First-principles data

At the SevenNet-l3i5 (machine-learned potential) level, Cd6S2SeTe3 (space group #156) (-1% uniaxial deformation along [0001]) shows a ΔE vs. the undeformed cell of 0.505 meV per atom and a uniaxial stress (tension positive) of -0.505 GPa.
At the PET-OMat-S (machine-learned potential) level, Fe2Co4Si3Ge (space group Pmm2) (+1% uniaxial strain along [001]) shows a ΔE vs. the undeformed cell of 0.865 meV per atom and a uniaxial stress (tension positive) of 2.243 GPa.
According to HSE06, In3Pd2Y3 (space group #189) (biaxial ε_∥ = -1.6%, (0001) plane) (remark: doubtful) has a ΔE vs. the undeformed cell of 4.684 meV per atom.
At the SevenNet-0 (machine-learned potential) level, LiNbO2 (space group P63/mmc) (-1.2% uniaxial strain along [11-20]) shows a ΔE vs. the undeformed cell of 0.789 meV per atom and a uniaxial stress (tension positive) of -2.119 GPa.